DFT (r2SCAN) run on zircon-type ZrSiO4, v(Si)-H(i) associate, charge -3, C1 but nearly Cs symmetry, local vibrational mode: the only one, mainly a stretch of O-H finished: share of the mode's kinetic energy (on the defect's H) = 0.94, share of the mode's kinetic energy (on an O 0.98 Å from the defect's H) = 0.06, angle of the motion from the c axis (for the defect's H) = 31 degrees
DFT (r2SCAN) run on gallium zinc oxide (amorphous, 5 Ga per 1 Zn), O atom (bonded to 3 Ga; 2.77 Å from the defect) (the lower in coupling of 2 such) at an O vacancy holding one H (charge +1; as H on metal; the missing O was bonded to 2 Ga and 1 Zn; nearest metals Ga at 2.0 Å, Ga at 2.0 Å, Zn at 2.6 Å, Ga at 3.1 Å and Ga at 3.3 Å) (remark: such values missed their lab check; a learned potential made the glass) finished: quadrupole coupling C_Q of ¹⁷O = 5.47 MHz, field-gradient asymmetry η = 0.57
r2SCAN ΔSCF on r2SCAN+rVV10 geometries run on bare β-Si3N4(10-10), Cl atom (in ClH2Si; bonded to Si) of reacted SiH2Cl2 (split into ClH2Si (on N) and Cl (on Si)), coverage 0.76 per nm² (remark: not checked against measurements; other products may be lower) finished: core-level Cl 2p3/2 binding-energy shift (relative to Cl bonded to Si in gaseous SiH2Cl2) = -1.02 eV, initial-state part of the Cl 2p3/2 shift (relative to Cl bonded to Si in gaseous SiH2Cl2) = 0.20 eV, final-state (screening) part of the Cl 2p3/2 shift (relative to Cl bonded to Si in gaseous SiH2Cl2) = -1.22 eV
ωB97M-V//r2SCAN+rVV10 run on NiCl2(10-14), reaction Ni(CH3COO)* + Cl* + CH3COOH(g) → Ni(CH3COO)2* + HCl(g) at a top Ni atom (originally bonded to 5 Cl), cell area 1.44 nm² (remark: not checked against measurements) finished: reaction energy of the ligand's uptake = 0.13 eV
RPBE//rev-vdW-DF2 run on reaction CoCp2* + O* → Co(Cp)* + cyclo[CH(O)CHCHCHCH]* on Co(0001) (remark: this method puts whole depositions too far uphill) finished: reaction energy (each species adsorbed separately) = 0.42 eV
HISS run on wurtzite AlN (P63mc), B on Al's site next to interstitial H, net spin 1 μB at charge 0 and 0 μB at charge -1, in a metastable form at charge -1 (remark: one charge is never the lowest (negative U); such values missed their lab check) finished: relaxation energy (charge 0, from the geometry of charge -1) = 1.48 eV, Huang Rhys factor (charge 0, from the geometry of charge -1) = 23, effective phonon energy (charge 0, along the 0/-1 configuration coordinate) = 62 meV, relaxation energy (charge -1, from the geometry of charge 0) = 1.24 eV, Huang Rhys factor (charge -1, from the geometry of charge 0) = 16, effective phonon energy (charge -1, along the 0/-1 configuration coordinate) = 71 meV
ωB97M-V//ωB97X-D3(BJ) run on gas-phase dissociative ionization e⁻ + IrCp(CO)(NCMe) → IrCp(NCMe) + CO⁺ + 2 e⁻, NCMe: acetonitrile (remark: not checked against measurements) finished: thermochemical threshold energy at 0 K = 15.78 eV
r2SCAN on r2SCAN+rVV10 geometries run on bare Ta(110), C atom (in C4F2; bonded to F and C, and to 3 Ta of the surface) of reacted hexafluorobutadiene (split into 4 × F (on Ta) and C4F2 (on Ta)), coverage 0.81 per nm² (remark: other products may be lower) finished: Bader charge of C (ground state) = -0.06 e, Bader charge of C (with the core hole, counting its charge) = -0.72 e, adsorbate's gain of Bader electrons with the core hole (which overstates the charge transfer) = 0.92
DFT (r2SCAN) run on Ge at the Ru(0001)/Ta-terminated WC-type TaN(0001) coincidence interface, areal solute density 1/1.01 nm⁻², commensurate 16:13 surface cells, θ = 13.9°, ε(TaN) = 2.2%, 2.2% (remark: not checked against measurements; an idealized interface, with no sites tried inside the TaN; the host has moments that may be an artifact; the conductor would break within itself first) finished: free-surface segregation energy from a substitutional site in bulk Ru (negative if bound) (solute on the Ru fracture surface) = -1.69 eV
harmonic transition-state theory on r2SCAN+rVV10//rev-vdW-DF2 run on *HCHO → *CH2 + *O on PF3*-precovered Ru(0001), 2.9 PF3* nm⁻², A = 1.02 nm² (remark: the same calculation in rev-vdW-DF2 missed its lab check on clean surfaces' barriers) finished: log10 of the forward rate constant in s⁻¹ (200 °C) = 3.9, log10 of the forward rate constant in s⁻¹ (300 °C) = 5.6, log10 of the forward rate constant in s⁻¹ (400 °C) = 6.8, log10 of the backward rate constant in s⁻¹ (300 °C, per site at unit coverages) = -5.6
HISS run on fluorine substituting for oxygen in amorphous indium zinc oxide with In:Zn = 1:3, on a fourfold-coordinated O site with Zn (1.99, 2.02 Å) and In (2.13, 2.30 Å) neighbors in the defect-free host (remark: a learned potential made the glass; not checked against measurements; one site in one model; includes a lasting rearrangement of the glass) finished: Fermi level, counted upwards from the conduction band minimum, at which the ion takes two electrons and parts into a neutral O vacancy and a distant ion (charge +1) = 0.72 eV
r2SCAN+rVV10 run on LaF3(0001), ligand transfer F* + SOCl2 → Cl* + SOFCl, which hands Cl to a top La atom (originally bonded to 9 F), 1.33 nm² cell (remark: not checked against measurements) finished: adsorption energy before reaction (negative if bound) = -0.76 eV, reaction energy (from the separated reactants to the separated products) = -0.21 eV, reaction energy (from the separated reactants to the adsorbed products, before desorption) = -0.70 eV, desorption energy of the gaseous product = 0.50 eV